Formula & Case & Theory & Remark & Result \\
\hline
dangling bond of N3≡Ga• type near the SiO2 interface with both polar faces of Al0.25Ga0.75N & 0.6 Å into the Al0.25Ga0.75N from interface 1, the metal face, (0001), of Al0.25Ga0.75N against SiO2, total charge 0, reaction: among the atoms of Ga-H + H′2, a step that breaks Ga-H and H-H and forms Ga-O and H-H & r2SCAN+rVV10 + transition-state theory with a kT/h prefactor & one path at one site in one model; a more direct path may be much lower; the H2 is bound to the site; not checked against measurements & log10(k_forward [s⁻¹]), ZPE included, at 125 °C 6.1; log10(k_forward [s⁻¹]), ZPE included, at 400 °C 9.1 \\
monoclinic HfO2 & C substituting for O complexed with Si substituting for Hf, O site with 4 Hf ligands, mean bond length 2.20 Å, net spin moment 1 μB when the charge is -1 and 0 μB when it is -2 & HSE06 & one charge is never the lowest (negative U); the host also self-traps holes; from an extrapolated curve; such barriers missed their lab check, and real ones can be far lower & classical hole-capture energy barrier from the crossing of the configuration-coordinate curves, initial charge -2 1.38 eV \\
(001) SnF4 surface & reaction Sn* + 4 F* + 3 C2H6(g) → Sn vacancy + SnF(C2H5)3(g) + 3 HF(g) at a top Sn atom (originally bonded to 6 F), simulation cell with a 1.65 nm² cross-section parallel to the surface & RPBE//r2SCAN+rVV10 & r2SCAN+rVV10 missed its lab check on which materials etch & total reaction energy per atom removed 3.71 eV \\
Si(100)-(2×1), with one NH2 and one H on each dimer, and every NH2 on the same side of the row & band of the wag of NH2 bonded to Si (3 modes per cell) at the reacting site before the step N-H* + SiMe3(NMe2) → N-SiMe3* + HNMe2, 1.2 nm² cell & r2SCAN+rVV10 & - & lower end of the band's harmonic frequency range 532 cm-1; ω_harm (highest mode of the band) 547 cm-1 \\
clean wurtzite ZnO(10-10) & Cl atom (in Cl2Ti; bonded to Ti, and to 2 Zn of the surface) of the adsorbed product of the step TiCl3* → TiCl2* + Cl* (earlier: TiCl4 dissociates at its bond to Cl), adsorption density 0.75 nm⁻² & r2SCAN on r2SCAN+rVV10 geometries & the product may have lower forms & initial-state Bader charge of Cl (no core hole) -0.62 e; Cl Bader charge (core-hole state, incl. hole charge) 0.05 e; Bader electron gain ΔN of the adsorbate in response to core ionization (overestimates the transferred charge) 0.31 \\
bare In0.5Ga0.5As(110) surface & etch step *InF2 + HF(g) → *InF2-F + H (on 1 As), where F is shared with Ga (HF splitting its H-F bond; once the site has reacted with 2 HF), simulation cell with a 1.46 nm² cross-section parallel to the surface & RPBE//r2SCAN+rVV10 & not checked against measurements; the alloy is an ordered stand-in & product energy with respect to the separated reactants -0.25 eV \\
atomic Br adsorbed on Al-terminated D023-ZrAl3(110) & - & RPBE//rev-vdW-DF2 & the same calculation in rev-vdW-DF2 missed its lab check on binding energies & harmonic-oscillator adsorption free energy at 10 Pa, 200 °C -2.24 eV; harmonic-oscillator adsorption free energy at 10 Pa, 300 °C -2.04 eV; harmonic-oscillator adsorption free energy at 10 Pa, 400 °C -1.83 eV \\
O vacancy near the interface of m-HfO2(001) on a-SiO2 & 5.9 Å into the monoclinic HfO2 from interface 2, total charge +1, reaction: H in the O vacancy → the vacancy + H on a nearby anion & r2SCAN + transition-state theory with a kT/h prefactor & one path at one site in one model; not checked against measurements & log10(k_forward [s⁻¹]), ZPE included, at 125 °C -30.4; log10(k_forward [s⁻¹]), ZPE included, at 400 °C -12.5 \\